DFT results

Ba4La4AlTi7O21N3 (space group P1), (010) facet
functional: DFT-r2SCAN
surface energy: 1.24 J/m²

CsRb2Hf3Ge3TaO16 (space group Cmc2_1), (101) facet
functional: DFT-r2SCAN
remark: perhaps lowered by a distortion
surface energy: 0.84 J/m²

MgGa2SiN4 (space group Pmn21), (120) surface
functional: DFT-r2SCAN
surface energy: 1.94 J/m²

InRh3S6 (space group I4_1/amd), (110) facet
functional: r2SCAN+rVV10
remark: may be polar
surface energy: 0.95 J/m²

KCo2Ge2 (space group I4/mmm), (001) facet
functional: DFT-r2SCAN
surface energy: 0.41 J/m²

Lu5Ir3 (space group P6_3/mcm), (11-22) facet
functional: DFT-r2SCAN
surface energy: 1.23 J/m²

ScMoC2 (space group R-3m), (10-14) surface
functional: DFT-r2SCAN
surface energy: 1.22 J/m²

half-Heusler HfNiSi, (331) facet, spin-restricted
functional: DFT-r2SCAN
remark: may be polar
surface energy: 2.55 J/m²

Ga3OBr5 (space group P-1), (011) facet
functional: r2SCAN+rVV10
surface energy: 0.15 J/m²

MnAl3N4 (space group P-43m), (110) facet
functional: DFT-r2SCAN
surface energy: 1.99 J/m²

MgCrRhS4 (space group Imma), (110) facet
functional: DFT-r2SCAN
remark: may be polar
surface energy: 0.96 J/m²

As2O2S (space group P2_1/c), (010) facet
functional: r2SCAN+rVV10
surface energy: 0.17 J/m²

CaLaGa4 (space group P6/mmm), (0001) facet
functional: r2SCAN+rVV10
surface energy: 1.18 J/m²

Na4CoGa3O8 (space group R-3m), (11-20) facet, spin-restricted
functional: r2SCAN+rVV10
surface energy: 2.02 J/m²

FePt2SbO8 (space group P2), (110) facet
functional: r2SCAN+U
remark: may be polar
surface energy: 1.54 J/m²

TiVMoB6 (space group P6mm), (10-12) facet
functional: DFT-r2SCAN
surface energy: 2.55 J/m²